DFT results

crystal & symmetry & case & theory & result \\
\hline
GeSi3 & P3m1 & -2.4% biaxial strain in the (0001) plane & DFT-PBEsol & softest optical mode frequency at q = 0 (negative if unstable) 79.14 1/cm \\
Ge2GaSbTe5 & Cm, #8 & - & PET-OMat-S (machine-learned potential) & softest optical mode frequency at q = 0 (negative if unstable) -101.0 1/cm \\
wurtzite ZnO & P6_3mc, #186 & under uniaxial strain of +2% in the [1-100] direction & PW91 & softest optical mode frequency at q = 0 (negative if unstable) 94.57 1/cm \\
hexagonal-diamond Ge & P63/mmc & +3.6% biaxial strain in the (10-10) plane & DFT-PBE & softest optical mode frequency at q = 0 (negative if unstable) 55.43 1/cm \\
SnBr2 & - & sheet & DFT-PBEsol & softest optical mode frequency at q = 0 (negative if unstable) 64.30 1/cm \\
CsLuS2 & R-3m & - & DFT-PBE & softest optical mode frequency at q = 0 (negative if unstable) 53.02 1/cm; average high-frequency dielectric constant 5.078; zero-frequency electronic refractive index (directional average) 2.253; n_e − n_o -0.145 \\
AgCoTe4 & P2_1/c, #14 & - & PET-OMat-S (machine-learned potential) & softest optical mode frequency at q = 0 (negative if unstable) 39.21 1/cm \\
ordered In0.6Al0.4P & R3m, #160 & - & GFN1-xTB (tight binding) & softest optical mode frequency at q = 0 (negative if unstable) 34.69 1/cm \\
LaScO3 & C2/m & - & MACE-MPA-0 (machine-learned potential) & softest optical mode frequency at q = 0 (negative if unstable) -148.2 1/cm \\
Pb2HfTiO6 & Pmm2 & - & SevenNet-l3i5 (machine-learned potential) & softest optical mode frequency at q = 0 (negative if unstable) -70.58 1/cm \\
ordered Ge0.125Si0.875 & Amm2, #38 & - & GFN1-xTB (tight binding) & softest optical mode frequency at q = 0 (negative if unstable) 76.86 1/cm \\
Mg2HgTe3 & P3m1, #156 & - & PET-OMat-S (machine-learned potential) & softest optical mode frequency at q = 0 (negative if unstable) 23.62 1/cm \\
CdAu3 & Pm-3m, #221 & at p = 3 GPa & vdW-DF-C09 & softest optical mode frequency at q = 0 (negative if unstable) 84.12 1/cm \\
ordered ZnS0.5Se0.5 & P6_3mc, #186 & (0001) in-plane biaxial strain of +2% & DFT-PBE & softest optical mode frequency at q = 0 (negative if unstable) 47.57 1/cm \\
Bi2SnSr & I4/mmm, #139 & - & DFT-PBE & softest optical mode frequency at q = 0 (negative if unstable) -28.12 1/cm \\
InGa2AlSb4 & R3m & - & MACE-MPA-0 (machine-learned potential) & softest optical mode frequency at q = 0 (negative if unstable) 33.55 1/cm \\
hexagonal Rb3Sb & - & under uniaxial strain of -1.5% in the [1-100] direction & MACE-MPA-0 (machine-learned potential) & softest optical mode frequency at q = 0 (negative if unstable) 27.73 1/cm \\
GaScO3 & R3c, #161 & cell parameters taken from InGaO3 & PET-OMAD-S (machine-learned potential) & softest optical mode frequency at q = 0 (negative if unstable) 144.4 1/cm \\
wurtzite CdS & P6_3mc, #186 & - & DFT-PBE & softest optical mode frequency at q = 0 (negative if unstable) 44.62 1/cm \\
Sc3AlN4 & Cmmm & -0.8% biaxial strain in the (001) plane & PET-OMAD-S (machine-learned potential) & softest optical mode frequency at q = 0 (negative if unstable) 191.4 1/cm \\
MgSiPAs & R3m, #160 & - & PET-MAD-S 1.6 (machine-learned potential) & softest optical mode frequency at q = 0 (negative if unstable) 63.48 1/cm \\
Ba2LaAu3O6 & P4/mmm & - & MACE-MPA-0 (machine-learned potential) & softest optical mode frequency at q = 0 (negative if unstable) -90.66 1/cm \\
anatase (TiO2) & - & (100) in-plane biaxial strain of -2% & SevenNet-l3i5 (machine-learned potential) & softest optical mode frequency at q = 0 (negative if unstable) 76.75 1/cm \\
In6BAs7 & R3m, #160 & - & PET-MAD-S 1.6+D3(BJ) (machine-learned potential) & softest optical mode frequency at q = 0 (negative if unstable) 25.45 1/cm \\
Ti2CSi & R-3m, #166 & - & PET-OMat-S (machine-learned potential) & softest optical mode frequency at q = 0 (negative if unstable) 198.2 1/cm \\
IrSi2 & Fm-3m & -1.2% uniaxial strain along [001] & DFT-r2SCAN & softest optical mode frequency at q = 0 (negative if unstable) 271.0 1/cm \\
ordered SnBr0.5I1.5 & P3m1, #156 & - & PBE+D3(BJ) & softest optical mode frequency at q = 0 (negative if unstable) 15.65 1/cm; average high-frequency dielectric constant 6.490; zero-frequency electronic refractive index (directional average) 2.548 \\
BiNb & I4_1md, #109 & (001) in-plane biaxial strain of -1.6% & PET-MAD-S 1.6 (machine-learned potential) & softest optical mode frequency at q = 0 (negative if unstable) 93.55 1/cm \\
demicheleite-(Cl) (BiSCl) & - & - & PBE+D3(BJ) & softest optical mode frequency at q = 0 (negative if unstable) 27.40 1/cm; average high-frequency dielectric constant 7.604; zero-frequency electronic refractive index (directional average) 2.758 \\
layered perovskite TiSr2O4 & - & (100) in-plane biaxial strain of +1.5% & DFT-PBEsol & softest optical mode frequency at q = 0 (negative if unstable) 65.44 1/cm \\
Pb4SiIBr3 & P-43m, #215 & - & PET-OMat-S (machine-learned potential) & softest optical mode frequency at q = 0 (negative if unstable) -44.62 1/cm \\
ordered CuIn0.5Ga0.5O2 & P-3m1, #164 & - & MACE-MPA-0 (machine-learned potential) & softest optical mode frequency at q = 0 (negative if unstable) 44.69 1/cm \\